Q: What does CHGNet 0.3.0 (machine-learned potential) give for PbGe in F-43m?
A: The volume is 34.1 Å³ per atom.

Task: estimate the optB88-vdW result for trigonal Hf2NbCN2 in P3m1.
Answer: density of states within about 0.4 eV of the Fermi level 0.292 states/eV per atom

Q: What does PET-OMAD-S+D3(BJ) (machine-learned potential) give for chalcopyrite AgAlTe2?
A: The formation energy is -0.18 eV per atom.

Q: What does PET-MAD-S 1.6 (machine-learned potential) give for the orthorhombic LaBi2(110) surface in Cmce (9.2 Å thin film)?
A: The surface energy is 0.82 J/m².

Task: estimate the MACE-MPA-0 (machine-learned potential) result for rhombohedral ordered Hg0.8Zn0.2S in R3m.
Answer: elastic constant C44 14.51 GPa

Q: What does DFT-PBEsol give for the matlockite-type BaHCl(100) surface (6.5 Å thin film)?
A: The surface energy is 0.51 J/m².

Q: What does PET-MAD-S 1.6 (machine-learned potential) give for trigonal Ti3CN2 in P-3m1?
A: The formation energy is -1.71 eV per atom.

Task: estimate the DFT-r2SCAN result for monoclinic W6C5 in C2/m.
Answer: density of states within about 0.4 eV of the Fermi level 0.315 states/eV per atom

Q: What does DFT-PBE give for tetragonal Pb3SnTeS3 in P4/mmm?
A: The formation energy is -0.44 eV per atom.

Task: estimate the MACE-MPA-0 (machine-learned potential) result for a neutral As-on-P antisite in orthorhombic GaAl2P2As in Imm2 (30 atoms per supercell, pure elements as reference).
Answer: formation energy 0.27 eV

Q: What does DFT-PBE give for the (010) surface of MnFe3 in Cmmm (4.0 Å film) (remark: doubtful)?
A: The work function is 4.82 eV.

Task: estimate the LAK result for trigonal Al2NP in P3m1 (remark: doubtful: it includes the strain energy of another functional's geometry).
Answer: formation energy -0.79 eV per atom